DFT results

r2SCAN with HSE06 band edges gives interstitial hydrogen in HgMg4S5 in R3m (growth conditions giving the lowest defect formation energy) a defect formation enthalpy with the Fermi energy at midgap of 1.21 eV. r2SCAN with HSE06 band edges gives an oxygen vacancy in Ba5O9Pt2 in P321 (6g site at (0.18, 0.49, 0.47)) (remark: further charges may be stable) a zero-phonon line energy E_ZPL for capture of an electron by the defect with charge +1 of 2.67 eV, an E_rel (e⁻ capture at q = +1) of 0.56 eV, a mean energy of the phonons coupled to electron capture by a center of charge +1 of 55 meV, a HR factor S, lower limit (e⁻ capture, charge state +1) of 10.1, a classical CC-diagram barrier to nonradiative electron trapping by a defect of charge +1 of 1.99 eV and a PL peak position for radiative electron capture by the +1 charge state of 2.11 eV. DFT (r2SCAN) gives Fe2Hf3Si3 (010) in Cmcm (terminated by 2 Hf, with 2 Si beneath) a directionally averaged tensile surface stress of 1.3 N/m. r2SCAN with HSE06 band edges predicts that sulfur substituting for nitrogen in CFN2Y in P2_1/m (2e site (0.56, 0.25, 0.78), in equilibrium with the decomposition products of the host) has a defect formation enthalpy with the Fermi energy at midgap of 3.50 eV. DFT (r2SCAN) gives a random alloy of Ba0.238Pb0.762TiO3 in P4mm a ΔH_mix of 3.0 meV per atom, an interaction parameter Ω of 0.083 eV per shared site, a density of 7.26 g/cc and a relative volume deviation from Vegard's law of -0.6 %. r2SCAN+rVV10 predicts that Bi3O2Sr6 (001) in I4/mmm (Sr-terminated, with Bi beneath) has an outward shift δz of outer Sr atoms with respect to mid-slab of -0.06 Å. r2SCAN+U+rVV10 gives the (110) facet of chromium tetrafluoride (CrF4) in C2/c (F-terminated, with F, F, F, F and F beneath) an outward shift δz of outer F atoms with respect to mid-slab of 0.02 Å. DFT (r2SCAN) gives a self-trapped hole (STH) in zinc sulfide (ZnS) in P3m1 (remark: no self-trapped carrier was found) a trapping energy of 0.00 eV. r2SCAN+rVV10 with HSE06 band edges predicts that magnesium substituting for scandium in BaSc2Te4 in Pnma (Wyckoff position 4c at (0.06, 0.25, 0.39), growth conditions giving the defect its lowest formation energy) has a defect formation enthalpy with the Fermi energy at midgap of 0.03 eV. r2SCAN+rVV10 with HSE06 band edges predicts that zirconium substituting for thulium in CsTe3TmZn in Cmcm has an emission FWHM at 300 K for hole capture in charge state 0 of 0.27 eV. DFT (r2SCAN) predicts that AgCsF3 (101) in I4/mcm (terminated by half a layer of CsF, with F beneath, from the bulk band edges) has an electron affinity (EA) of 5.7 eV. r2SCAN with HSE06 band edges gives a copper vacancy in stannite CZTSe an acceptor ionization energy (0/−) of 0.05 eV and an E_CBM - E(0/−) of 0.56 eV. DFT (r2SCAN) gives the (110) surface of CoIr4 in I4/m (ending in Co over Ir and, on the other side, ending in Ir over Ir and Ir) a γ_avg of 3.06 J/m2 and a mean direction-averaged surface stress (tensile positive) of 1.9 N/m. DFT (r2SCAN) gives the (100) surface of HoCu4Ag in F-43m (ending in half a plane of Ag over 2 Cu) a directionally averaged tensile surface stress of 0.8 N/m. DFT (r2SCAN) predicts that the (111) surface of HfSn in P213 (ending in Sn over 3 Hf) has a work function Φ of 4.3 eV. DFT (r2SCAN) gives CaHf2Rh3 (001) in P4/mmm (terminated by half a layer of Ca, with Rh beneath) a γ_surf of 1.0 J/m2. r2SCAN with HSE06 band edges gives antisite lithium on the calcium sublattice in B10CaH4Li4O20 in Pnc2 (remark: further charges may be stable) a zero-phonon line energy E_ZPL for capture of an electron by the defect with charge 0 of 4.89 eV, an E_rel (e⁻ capture at q = 0) of 1.91 eV, a mean energy of the phonons coupled to electron capture by a center of charge 0 of 140 meV, a classical CC-diagram barrier to nonradiative electron trapping by a defect of charge 0 of 1.15 eV, a PL peak position for radiative electron capture by the 0 charge state of 2.97 eV and a spectral width of the emission at T = 300 K (e⁻ capture, initial q = 0) of 1.22 eV. hybrid DFT (HSE06) predicts that antisite sulfur on the bismuth sublattice in bismuth thiophosphate (BiPS4) in Ibca (atomic position 8e: 0, 0.25, 0.11) has an E(+/−) - E_VBM of 0.72 eV and an E_CBM - E(+/−) of 1.57 eV. DFT (r2SCAN) gives the (001) surface of Cs4B9S9 in P-1 (ending in Cs over S, from the bulk band edges) an E_vac − E_VBM of 4.1 eV. hybrid DFT (HSE06) gives an oxygen vacancy paired with silicon substituting for gallium in beta-gallium oxide in C2/m (remark: Si_Ga–v_O(+3) has rearranged away from the named sites) a metastable E(3+/2+) - E_VBM of 3.89 eV and a metastable E_CBM - E(3+/2+) of 0.29 eV. DFT (r2SCAN) predicts that the random-alloy phase of ZnxPt1−xO (x = 0.625) in P6_3mc (remark: The cell didn't keep the structure that is given, since its atoms moved up to 1.5 Å from their sites, the atoms of one kind of site moved 0.52 Å together and it was strained by 6%, so its values are those of a distorted form) has a ΔH_f of -1.0 eV/atom. hybrid DFT (HSE06) predicts that a lanthanum vacancy paired with zirconium substituting for lanthanum in hexagonal lanthanum oxide in P-3m1 (remark: the host may rearrange around Zr_La–v_La(0)) has a net spin magnetic moment m_s at defect charge 0 of 0 μB. DFT (r2SCAN) predicts that yttrium substituting for hafnium paired with fluorine substituting for oxygen in HZO (HfZrO4) in Pc (chemically ordered alloy) has an E_b (isolated defects minus complex) for F_O• + Y_Hf× ⇌ (F_O–Y_Hf)• of 0.18 eV, an E_b (isolated defects minus complex) for F_O• + Y_Hf′ ⇌ (F_O–Y_Hf)× of 0.38 eV and an E_b (isolated defects minus complex) for F_O′ + Y_Hf′ ⇌ (F_O–Y_Hf)′′ of 0.27 eV. r2SCAN+rVV10 predicts that the random-alloy phase of ZnxPb1−xTe (x = 0.943) in F-43m has a mean atomic volume of 29 A^3/atom.